With transition-state theory on HSE06-D3(BJ)//r²SCAN+rVV10 with a CCSD(T) cluster correction, we obtain for the etch step (*O)2SiCl2 + HF(g) → (*O)SiCl2F + *OH (HF breaking the Si-O back bond; once the site has reacted with 1 HCl) on amorphous SiO2 with 4.1 OH per nm² (at the Si that starts bonded to O at 1.60, O at 1.61, Cl at 2.02 and Cl at 2.04 Å, whose 1.61 Å bond breaks, 1.45 nm² cell) (remark: r2SCAN+rVV10 missed its lab check on barriers; one patch of a glass that a learned potential made; one site of one small amorphous model; the surface is metastable, as it has a lower form) a common logarithm of the rate in s⁻¹ per empty site for crossing the barrier from the gas at 1 Torr and 25 °C of -14.9, a common logarithm of the rate in s⁻¹ per empty site for crossing the barrier from the gas at 1 Torr and 250 °C of -7.5, a common logarithm of the rate in s⁻¹ per empty site for crossing the barrier from the gas at 1 Torr and 600 °C of -3.6, a log₁₀ of the surface reaction rate constant k (s⁻¹) from the adsorbed state at 25 °C of -14.6, a log₁₀ of the surface reaction rate constant k (s⁻¹) from the adsorbed state at 250 °C of -3.2 and a log₁₀ of the surface reaction rate constant k (s⁻¹) from the adsorbed state at 600 °C of 2.9.

With DFT-r2SCAN, we obtain for an O atom (bonded to 1 In, 2 Ga and 1 Zn; 3.38 Å from the defect) at an O vacancy holding one H (charge -1; as H on metal; the missing O was bonded to 2 Ga and 1 Zn; nearest metals In at 2.0 Å, In at 2.1 Å, In at 2.4 Å, Ga at 2.8 Å and Ga at 3.5 Å) in glassy InGaZnO4 (remark: not checked against measurements; a learned potential made the glass; it may ionize in a larger cell; metals trap two of the electrons, and in HSE06 such forms are almost never as stable as charge +1; without the cell's charged background, about 0.2 eV higher per unit of positive charge; with the core hole its sign may differ) a ΔE_B(O 1s, initial state) with respect to the pristine-film O average of 0.49 eV and an initial-state contribution to the O 1s binding energy shift, referenced to the same atom with no defect present of -0.27 eV.